First-principles data

[r2SCAN+rVV10] MnTeS (P3m1): states at the Fermi level = 0.36 per eV per atom
[DFT (r2SCAN)] orthorhombic NiBiSb (#31): states at the Fermi level = 0.46 per eV per atom
[DFT (r2SCAN)] trigonal Mg2Pd3Al (#164): states at the Fermi level = 0.36 per eV per atom
[DFT (r2SCAN)] tetragonal Mn2WSi (#123): states at the Fermi level = 0.24 per eV per atom
[DFT (r2SCAN)] orthorhombic SrCaPdGa (#38): states at the Fermi level = 0.57 per eV per atom
[DFT (r2SCAN)] rhombohedral YAuAl4Si2 (#166): states at the Fermi level = 0.20 per eV per atom
[DFT (r2SCAN)] tetragonal La2IrPt4Ga3 (#115): states at the Fermi level = 0.71 per eV per atom
[r2SCAN+U+rVV10] cubic Cs4LiMn3Br12 (#229): states at the Fermi level = 0.24 per eV per atom
[DFT (r2SCAN)] Ho2Fe17C3 (R-3m): states at the Fermi level = 0.52 per eV per atom
[DFT (r2SCAN)] monoclinic Ti3NbGa (#11): states at the Fermi level = 0.89 per eV per atom
[r2SCAN+rVV10] monoclinic LaHoPdTe3 (#11): states at the Fermi level = 0.036 per eV per atom
[DFT (r2SCAN)] rhombohedral Ca3Ag7Al2 (#166): states at the Fermi level = 0.40 per eV per atom
[DFT (r2SCAN)] tetragonal Sr2CuRhO6 (#87): states at the Fermi level = 0.21 per eV per atom
[DFT (r2SCAN)] orthorhombic ZrTaP (#62): states at the Fermi level = 0.45 per eV per atom
[DFT (r2SCAN)] tetragonal ZrRuPdGa (#119): states at the Fermi level = 0.27 per eV per atom
[DFT (r2SCAN)] tetragonal Ca2RuRhGe2 (#115): states at the Fermi level = 0.50 per eV per atom
[DFT (r2SCAN)] PdPtCuAg (R3m): states at the Fermi level = 0.42 per eV per atom
[DFT (r2SCAN)] LaAl11 (I41/amd): states at the Fermi level = 0.46 per eV per atom
[DFT (r2SCAN)] perovskite SrRhO3 (#62): states at the Fermi level = 0.41 per eV per atom
[DFT (r2SCAN)] Lu4Rh7Ge6 (Im-3m): states at the Fermi level = 0.44 per eV per atom
[DFT (r2SCAN)] Pt2Ag4Au3 (P-1): states at the Fermi level = 0.30 per eV per atom
[DFT (r2SCAN)] orthorhombic WFe5Ir6 (#71): states at the Fermi level = 0.61 per eV per atom
[DFT (r2SCAN)] orthorhombic La3Rh3Ga2 (#63): states at the Fermi level = 0.48 per eV per atom
[DFT (r2SCAN)] La8AuGa2 (C2/m): states at the Fermi level = 0.86 per eV per atom